Simulation summary

r2SCAN+rVV10 predicts that SiH₄/diamond(100)-2×1 (bare, symmetric dimers) (intact molecule, surface coverage 0.99 nm^-2) (remark: a lower magnetic state wasn't used; at best metastable, as a reacted form is lower in r2SCAN+rVV10) has a deformation energy of the surface of 0.00 eV, a deformation energy of the adsorbate of 0.00 eV, an interaction energy of the deformed adsorbate and surface of -0.26 eV, a nonlocal dispersion term of the adsorption energy of -0.18 eV, a zero-point energy change on adsorption of 0.03 eV and a highest harmonic wavenumber of the adsorbate of 2238 cm-1. r2SCAN+rVV10 gives the band of the wag of NH2 bonded to Al and N (one mode per cell) at the reacting site after the step N2H4(g) → N2H3* + H* (at two bonded surface atoms (bare Al and bare N)) on clean AlN(10-10) (1.2 nm² per periodic cell) (remark: the product may have lower forms) a share of the named motion in the band of 79 %. scalar-relativistic PBE0 predicts that an isolated pair of neutral Pd and Pb atoms (lowest electronic state found, head-on collision, by centre-of-mass energy) (remark: not checked against measurements) has a distance of closest approach (at 300 eV) of 1.013 Å, a distance of closest approach (at 1000 eV) of 0.759 Å and a distance of closest approach (at 3000 eV) of 0.557 Å. DFT-r2SCAN gives the (Hf(Si)–F(O)) defect complex in α-quartz SiO₂ (q = +1, point group C1) (remark: further local modes may be missing) a bond length F-Si (at the defect) of 1.579 Å and a net spin moment of 0 μB. TASK on r2SCAN geometries gives GaAs (space group F-43m) doped with Bi to 1.4×10²¹ cm⁻³ (6.25% substitution of As) (neutral dopants in a periodic supercell, undoped r2SCAN lattice parameters, without SOC) (remark: not checked against measurements) an energy of the conduction valley at L relative to the band edge (undoped host) of 0.340 eV and a change on doping in the energy of the conduction valley at L relative to the band edge of -0.015 eV. BEEF-vdW on rescaled rev-vdW-DF2 geometries gives W substituting for one Co atom at a depth of 2.1 Å in Al/Co-terminated CoAl(110) (remark: the same calculation in rev-vdW-DF2 missed its lab check on pure metals) a substitution energy (W taken from solid W, Co returned to ferromagnetic solid Co) of 2.09 eV and a segregation energy (from the like site 4.1 Å deep, negative if this site is favored) of -0.88 eV. LAK on r2SCAN geometries gives an O atom (bonded to 1 In and 3 Zn; 2.80 Å from the defect) at an O vacancy holding two H (charge +2; as one H on metal and a hydroxyl; the missing O was bonded to 1 In and 3 Zn; nearest metals Zn at 1.9 Å, Zn at 2.2 Å, In at 2.3 Å, Zn at 2.8 Å and Zn at 3.1 Å) in amorphous In-Zn-O with In:Zn = 1:5 (remark: such values missed their lab check; a learned potential made the glass) a quadrupole coupling C_Q of ¹⁷O of 3.09 MHz. PBE0-D3(BJ)/SMD//B3LYP-D4 predicts that the aqueous cleavage of the Si-O bond of Si(CH2NH2)(OH)2-OSiH3 (a cluster model of a low-k film or a silane's monolayer) by water (3 further explicit waters, in pure water, associative path) (remark: this method missed its lab check) has a Gibbs energy of the reactant complex relative to the separated reactants (25 °C) of -27.8 kJ/mol, a Gibbs energy of the first transition state relative to the separated reactants (Si-O forms and H transfer, 25 °C) of 26.0 kJ/mol, a Gibbs energy of the intermediate relative to the separated reactants (adduct, 25 °C) of -7.4 kJ/mol, a Gibbs energy of the second transition state relative to the separated reactants (Si-O breaks, 25 °C) of 16.4 kJ/mol and a Gibbs energy of the product complex relative to the separated reactants (25 °C) of -27.6 kJ/mol. RPBE predicts that B at the (11-21)[1-100] symmetric tilt grain boundary in hcp Ru (1.19 solute atoms per nm²) (remark: the same calculation in r2SCAN missed its lab check) has a segregation energy from its most stable site in bulk Ru (negative if bound) (most stable site) of -0.32 eV. ωB97M-V//ωB97X-D3(BJ) predicts that the gas-phase dissociative electron attachment e⁻ + Rh(NH2)(chd) → Rh(chd) + NH2⁻ (chd: 1,3-cyclohexadiene) (remark: not checked against measurements) has a thermochemical threshold energy at 0 K of 2.73 eV. DFT-HSE06 gives interstitial O in amorphous Ga2O3 (at a site where it rests at charge 0 as a peroxide ion, with O bonded to Ga at 1.95 Å, Ga at 2.10 Å, and O bonded to Ga at 1.93 Å, Ga at 2.01 Å, Fermi level at the conduction band minimum, against ½O2) (remark: a learned potential made the glass; not checked against measurements, and a related check on crystals missed; one site in one model) a formation energy (charge 0) of 0.90 eV and a formation energy (charge -2) of -2.31 eV. B2GP-PLYP-D3(BJ)//ωB97X-D3(BJ) gives gaseous Ta(SH)2 (name: bis(sulfanyl)tantalum) (remark: a ground state's spin is unsure; spin-contaminated) an electronic energy of the quartet relative to the doublet of 0.07 eV. optB88-vdW//rev-vdW-DF2 predicts that MoBr₄* → MoBr₃* + Br* on Mo(110) precovered with 5.3 Br/nm² (slab cell with a surface area of 1.12 nm²) (remark: this method puts whole depositions too far uphill; it may split as it lands; the layer rearranges into a higher form than its reference, and a lower one may exist) has a reaction energy (each species adsorbed separately) of -0.66 eV. RPBE//rev-vdW-DF2 gives the reaction Al(Me-amd)* → Al* + Me-amd* on Al/Sc-terminated Al3Sc(111) (Me-amd: N,N'-dimethylacetamidinate) (remark: this method puts whole depositions too far uphill) a reaction energy (each species adsorbed separately) of 0.60 eV. r2SCAN + one-dimensional multiphonon theory with HSE06 coupling gives the point defect Os(Al) in alpha-Al₂O₃ (R3̄c, no. 167) (spin-polarized, total moment 3 μB at charge state +2 and 2 μB at charge state +1) (remark: depends on where the coupling is taken; such values missed their lab check badly, and real capture can be far faster) a direct multiphonon capture cross-section at 300 K (hole capture at charge +1) of 1.9e-20 cm². transition-state theory on rev-vdW-DF2//r2SCAN+rVV10 predicts that HfCl4 adsorbed on a full inhibitor layer of trichloro(propyl)silane (bound by Si(nPr)Cl3 → SiC3H7Cl2* + Cl*; 2.0 per nm²) on bare Cu(111) (1.48 nm² cell, gas at 10 Pa) (remark: not checked against measurements; the adsorbed precursor has a lower state, perhaps behind a barrier; with estimated vibrations) has a log10 of the equilibrium fractional coverage by the intact molecule, ignoring reactions (250 °C) of -9.6. ωB97M-V//ωB97X-D3(BJ) gives gaseous ReI2⁺ (cation of: rhenium diiodide) a ground-state spin multiplicity of 5. CCSD(T)//ωB97X-D3(BJ) gives the gas-phase dissociative electron attachment e⁻ + BMe2(OEt) → BMe(OEt) + CH3⁻ (remark: not checked against measurements) a thermochemical threshold energy at 0 K of 4.29 eV. HSE06 ΔSCF gives a Si atom (bonded to 3 O at 1.62 to 1.65 Å; 1.4 Å from the defect's centre; 3.1 Å into the amorphous SiO2 from the interface at the C face (000-1) of 4H-SiC) at an O vacancy (charge 0; 3.8 Å into the amorphous SiO2 from the interface at the C face (000-1) of 4H-SiC) in a stack of SiO₂/4H-SiC (polar faces) (remark: atoms' shifts narrowly missed their lab check; one small model of the interface; the frozen core made Si's shifts 12% too large in test molecules) a core-level Si 2p binding-energy shift (relative to the same atom without the defect) of -0.65 eV. LAK + Landauer transport predicts that H at the Σ11 (113)[1-10] symmetric tilt grain boundary in fcc Ir (interstitial, 2.72 solute atoms per nm²) (remark: the same calculation in r2SCAN missed its lab check on pure metals' clean boundaries; may not be converged) has a specific resistance added to the clean boundary's of 0.005 fΩ m², a specific resistance of 0.304 fΩ m², a mean electron reflection probability of 37.9 % and a Landauer conductance per area of 1.247 ×10¹⁵ S/m². scalar-relativistic r2SCAN gives an isolated pair of neutral C and Ar atoms (lowest electronic state found, relative to the separate atoms) (remark: not checked against measurements) an interaction energy (0.35 Å apart) of 766.3 eV, an interaction energy (0.4 Å apart) of 550.1 eV, an interaction energy (0.45 Å apart) of 409.2 eV, an interaction energy (0.5 Å apart) of 314.6 eV, an interaction energy (0.6 Å apart) of 198.4 eV and an interaction energy (0.7 Å apart) of 123.3 eV. rev-vdW-DF2 predicts that C₂H₅ transfer from adsorbed Al(Me-amd)(C₂H₅) to the Al/Rh-terminated RhAl(110) surface to form adsorbed Al(Me-amd) (Me-amd: N,N'-dimethylacetamidinate) (remark: this method puts whole depositions too far uphill) has a reaction energy (each species adsorbed separately) of 0.11 eV. r2SCAN + Boltzmann transport with a constant relaxation time gives Rh₆Sn₄B (P6₃/mmc, no. 194) (after r2SCAN structural relaxation) (remark: this method missed its lab check on Hall coefficients for a constant mean free path; a component's sign depends on the scattering that is assumed; so anisotropic that a polycrystal's value can lie far from the mean) an ordinary weak-field Hall coefficient at 295 K (negative if electron-like) (field along a) of 10.3 ×10⁻¹⁰ m³/C, an ordinary weak-field Hall coefficient at 295 K (negative if electron-like) (field along c) of -6.41 ×10⁻¹⁰ m³/C and an ordinary weak-field Hall coefficient at 295 K (negative if electron-like) (averaged over directions) of 4.72 ×10⁻¹⁰ m³/C. PBE0-D3(BJ) predicts that the gas-phase reaction La(dmamp)3 → La(dmamp)2 + dmamp (dmamp: 1-dimethylamino-2-methyl-2-propoxo) has a La-O distance to the leaving ligand in the reactant of 2.240 Å, a La-N distance to the leaving ligand in the reactant of 2.843 Å, a total Wiberg-Mayer bond order to the leaving ligand of 1.00, a Bader charge on the leaving ligand in the reactant of -0.73 e and an electronic dissociation energy to unrelaxed fragments of 542 kJ/mol. r2SCAN+rVV10 predicts that EtOH adsorbed on bare rutile TiO2(110) (intact molecule, surface coverage 0.87 nm^-2) (remark: depends on the slab's thickness) has an adsorption energy (negative if bound) of -1.47 eV. binary-encounter-Bethe (BEB) theory on Hartree-Fock orbitals with an ωB97M-V threshold gives gaseous SF4Cl (name: chlorotetrafluorosulfur) (remark: not checked against measurements) a total electron-impact ionization cross section at 100 eV of 8.80 Å², a total electron-impact ionization cross section at 200 eV of 7.88 Å², a total electron-impact ionization cross section at 500 eV of 5.11 Å² and a total electron-impact ionization cross section at 1000 eV of 3.23 Å². HSE06 on r2SCAN geometries predicts that an In atom (bonded to 6 O at 2.12 to 2.55 Å) in amorphous In-Zn-O with In:Zn = 1:1 (defect-free, melt-quenched sample 4) (remark: such values missed their lab check, which had only other elements; a learned potential made the glass) has a quadrupole coupling C_Q of ¹¹⁵In of -174 MHz. B2GP-PLYP-D3(BJ)//ωB97X-D3(BJ) predicts that the gas-phase dissociative electron attachment e⁻ + BCl(AsH3) → B(AsH3) + Cl⁻ (remark: not checked against measurements; the neutral has a lower form) has a thermochemical threshold energy at 0 K of 1.46 eV. r2SCAN+rVV10 gives one NH3 molecule in fluorosilicate glass (SiOF) with 7% F (modelled as Si36F8O68) (at one cell's bottleneck, in a ring of 8 Si and 8 O atoms, centred 1.71 Å from the nearest atom of the undisturbed glass, closest contact H to O 2.15 Å, at the transition state) (remark: the glass is a bond-switching model; a lower path may be missing) a Bader charge of the molecule of 0.02 e, a longest bond length in the molecule of 1.022 Å, a largest displacement of an atom of the glass of 1.27 Å and a strain energy of the glass of 0.60 eV. DFT-r2SCAN gives an O atom (bonded to 1 In, 1 Ga and 1 Zn; 3.70 Å from the defect) at interstitial H (charge +1; as a hydroxyl; nearest metals Ga at 2.4 Å, Zn at 2.8 Å, In at 2.8 Å, In at 3.4 Å and In at 3.5 Å) in amorphous InGaZnO_x (In/Ga/Zn molar ratio 2/3/1) (remark: such values missed their lab check; a learned potential made the glass) a quadrupole coupling C_Q of ¹⁷O of 6.74 MHz and a field-gradient asymmetry η of 0.38. rev-vdW-DF2 gives the band of the Si-H stretch of SiH bonded to three C (5 modes per cell) at the reacting site before the step Si-H* + HfCl4 → Si-HfCl3* + HCl on (0001) face of 4H-SiC with each surface silicon capped by a single hydrogen atom (1.0 nm² per periodic cell) (remark: not checked against measurements) an infrared intensity (per cell, field normal to the surface) of 74 km/mol. scalar-relativistic CCSD(T) gives an isolated neutral Si–Ar atom pair (lowest state found, referenced to the free atoms) (remark: not checked against measurements) an interaction energy (0.45 Å apart) of 865.9 eV, an interaction energy (0.5 Å apart) of 642.3 eV, an interaction energy (0.6 Å apart) of 379.8 eV, an interaction energy (0.7 Å apart) of 243.9 eV, an interaction energy (0.8 Å apart) of 166.9 eV and an interaction energy (0.9 Å apart) of 117.1 eV.